First-principles data

According to WC, In2Cu2Co (space group No. 156) (using the CoAu2In2 cell parameters) has a magnetic moment per atom of 0.23 Bohr magnetons per atom.

According to DFT-HSE06, EuNaS2 (space group No. 166) has a magnetic moment per atom of 1.50 Bohr magnetons per atom.

At the DFT-HSE06 level, BiEr2O2 (space group No. 139) (using the La2BiO2 cell parameters) shows a magnetic moment per atom of 1.19 Bohr magnetons per atom.

According to BEEF-vdW, MnBa2TeO6 (space group No. 225) (remark: not the ground state) has a magnetic moment per atom of 0.50 Bohr magnetons per atom.

According to DFT-r2SCAN, Pt2NbMn (space group No. 123) has a magnetic moment per atom of 0.49 Bohr magnetons per atom.

At the DFT-r2SCAN level, CrAlH6 (space group R-3) shows a magnetic moment per atom of 0.38 Bohr magnetons per atom.

At the DFT-HSE06 level, BeHgMnSe3 (space group Imm2) (on the lattice of BeHgCdSe3) shows a magnetic moment per atom of 0.83 Bohr magnetons per atom.

According to PBEsol+SOC, magnesiocoulsonite (V2MgO4) (+0.8% strain applied along the [001] axis) (remark: not the ground state) has a magnetic moment per atom of 0.55 Bohr magnetons per atom.

At the WC level, LiFe2IO6 (space group R3) shows a magnetic moment per atom of 0.00 Bohr magnetons per atom.

According to LDA+U, NiRuSrO6 (space group No. 149) has a magnetic moment per atom of 0.21 Bohr magnetons per atom.

At the DFT-r2SCAN level, Co2IrSi3 (space group P4/mmm) (on the lattice of Ru2IrSi3) shows a magnetic moment per atom of 0.45 Bohr magnetons per atom.

At the TM level, MoCrLa2O8 (space group No. 5) (+3% strain applied along the [001] axis) shows a magnetic moment per atom of 0.17 Bohr magnetons per atom.

At the MVS level, Ag3Ni5 (space group No. 65) (using the Pd5Ag3 cell parameters) shows a magnetic moment per atom of 0.40 Bohr magnetons per atom.

At the DFT-PBEsol level, Ni5Co (space group No. 123) (-0.8% strain applied along the [110] axis) shows a magnetic moment per atom of 0.79 Bohr magnetons per atom.

According to DFT-HSE06, HgV3 (space group No. 223) has a magnetic moment per atom of 0.76 Bohr magnetons per atom.

At the r2SCAN+rVV10 level, D022-GaMn3 (+2% strain applied along the [001] axis) shows a magnetic moment per atom of 0.50 Bohr magnetons per atom. In experiments on unstrained GaMn3 (tetragonal D0_22, I4/mmm), the saturation moment per atom is 0.25 μB (approximate value).

At the AM05 level, MoCoN2 (space group No. 186) shows a magnetic moment per atom of 0.20 Bohr magnetons per atom.

According to optB88-vdW, WTiS2Te2 (space group No. 187) (-2% strain applied along the [11-20] axis) (remark: doubtful: the cells may be in different spin or electronic states, so their differences needn't come from the stated change) has a magnetic moment per atom of 0.03 Bohr magnetons per atom.

At the DFT-r2SCAN level, Cu2Co3La (space group No. 191) shows a magnetic moment per atom of 0.68 Bohr magnetons per atom.

At the PBEsol0 level, MoNiF6 (space group No. 148) shows a magnetic moment per atom of 0.00 Bohr magnetons per atom.

According to r2SCAN+rVV10, CoRuMo6 (space group No. 200) has a magnetic moment per atom of 0.36 Bohr magnetons per atom.

At the HISS level, GaInFeMn (space group No. 47) shows a magnetic moment per atom of 1.69 Bohr magnetons per atom.

According to HISS, ULi3O4 (space group No. 139) (+3% strain applied along the [100] axis) has a magnetic moment per atom of 0.12 Bohr magnetons per atom.

According to optB86b-vdW, CmCo2 (space group No. 227) (CmPt2 parent lattice) has a magnetic moment per atom of 3.01 Bohr magnetons per atom.